{"formula": "CoCsSe₂", "sg": "#12", "xc": "PET-OMat-S (machine-learned potential)", "volume [Å³/atom]": 24.4}
{"formula": "InLa₂CaO", "sg": "#123", "xc": "GGA-PBEsol", "computed band gap [eV]": 0.00}
{"formula": "NS₂O", "sg": "#2", "xc": "DD-r2SCANH", "computed band gap [eV]": 3.98}
{"formula": "SnWS₂Se₂", "sg": "#164", "xc": "r²SCAN", "density of states within about 0.2 eV of the Fermi level [states/eV per atom]": 0.232}
{"formula": "Al₂CuIrAg₂", "sg": "#22", "xc": "GGA-PBEsol", "density of states within about 0.2 eV of the Fermi level [states/eV per atom]": 0.285, "Drude plasma energy (mean over directions) [eV]": 4.959, "resistivity times mean free path, ρλ (mean over directions) [10⁻¹⁶ Ω m²]": 15.30}
{"formula": "NaGeAs", "sg": "R3m", "case": "on the lattice of NaGeP", "xc": "HSE06", "computed band gap [eV]": 1.08}
{"formula": "ZnHgMg₂TeS₃", "sg": "#8", "xc": "r²SCAN", "mean distance from S to its 4 nearest neighbours [Å]": 2.476, "mean distance from Te to its 4 nearest neighbours [Å]": 2.716}
{"formula": "AlIn₅N₃As₃", "sg": "#156", "xc": "PET-OMat-S (machine-learned potential)", "remark": "without LO-TO splitting", "top optical phonon [cm-1]": 506}
{"formula": "RbIF", "sg": "#139", "case": "in the unit cell of CsIF", "xc": "DD-RSH-CAM", "computed smallest direct gap [eV]": 4.797}
{"formula": "Ir₂LaBaGe₂", "sg": "#99", "xc": "GGA-PBEsol", "density of states within about 0.2 eV of the Fermi level [states/eV per atom]": 0.531, "shear modulus (Hill average) [GPa]": 35.55, "Young's modulus (Hill average) [GPa]": 86.90, "elastic constant C11 [GPa]": 151.8, "elastic constant C12 [GPa]": 58.45, "elastic constant C13 [GPa]": 26.31}
{"formula": "ZnSe", "sg": "Cmc21", "xc": "M08-SO", "computed band gap [eV]": 3.95, "experiment": "ZnSe (phase not stated): band gap 2.7 eV (300 K, direct; zincblende and wurtzite not distinguished)"}
{"formula": "Mo₂W₂NbC₅", "sg": "#156", "xc": "HSE06", "computed band gap [eV]": 0.00}